Simulation summary

compound	symmetry	system	functional	remark	result	experiment
triclinic C₂₆H₁₂Se₈	P1̄	-	mBEEF	-	hole mass (harmonic mean over directions) 2.167 m_e	-
monoclinic Ag₂LiRbSe₂	C2/m	-	r²SCAN	-	hole mass (harmonic mean over directions) 0.680 m_e	-
monoclinic Cu₇LiO₄	C2/m	-	rSCAN	doubtful	hole mass (harmonic mean over directions) 0.529 m_e	-
SO2	Aea2	-	MGGAC	-	hole mass (harmonic mean over directions) 1.940 m_e	-
MgZn7Te8	I-42m	-	vdW-DF	-	hole mass (harmonic mean over directions) 0.230 m_e	-
tetragonal SnZrSi₂O₈	I4̄	-3% biaxial strain in the (001) plane	mBJ	doubtful	hole mass (harmonic mean over directions) 2.124 m_e	-
Mn2Cl2BrI	R3m	+1% uniaxial strain along [0001]	r2SCAN+rVV10	-	hole mass (harmonic mean over directions) 0.642 m_e; largest spin moment on one atom 4.536 μB; energy relative to the unstrained cell 0.122 meV/atom; uniaxial stress, positive in tension 0.213 GPa	-
Se	C2221	-3% uniaxial strain along [010]	TASK	-	hole mass (harmonic mean over directions) 0.885 m_e	unstrained Se (trigonal, P3121): hole mass = 1.4 m_e (density-of-states)
rhombohedral ScGe₃O₆H₃	R3m	at 1.5 GPa	GGA-PBEsol	-	hole mass (harmonic mean over directions) 3.172 m_e	-
MnTiF6	Fm-3m	-1.5% biaxial strain in the (111) plane	GGA-PBEsol	doubtful	hole mass (harmonic mean over directions) 1.371 m_e	-
monoclinic PdGeS₂Se	C2/m	+1.5% biaxial strain in the (010) plane, other dimensions held	r2SCAN+rVV10	-	hole mass (harmonic mean over directions) 1.444 m_e; energy relative to the unstrained cell 1.095 meV/atom; mean in-plane stress, positive in tension 0.610 GPa	-
monoclinic PtZrS₄	P2/m	-0.5% uniaxial strain along [001]	r2SCAN+D3(BJ)	-	hole mass (harmonic mean over directions) 0.635 m_e; energy relative to the unstrained cell 0.150 meV/atom; uniaxial stress, positive in tension -0.459 GPa	-
tetragonal FeC₄N₆	P4₂/mnm	-	LDA	-	hole mass (harmonic mean over directions) 1.221 m_e	-
triclinic Si₃Ge₅O₁₆	P1	-	vdW-DF2	-	hole mass (harmonic mean over directions) 3.886 m_e	-
rhombohedral YGe₃O₆H₃	R3m	on the lattice of ScGe3O6H3	mBJ	-	hole mass (harmonic mean over directions) 3.539 m_e	-
tetragonal Li₅PSe	P4/mmm	on the lattice of Li5PS	LDA	-	hole mass (harmonic mean over directions) 0.431 m_e	-